Computed values

DFT (r2SCAN) predicts that Fe₇Co (Fm-3m) (remark: doubtful) has a mixing energy relative to Fe and Co in the Fm-3m structure of -567.9 meV/atom.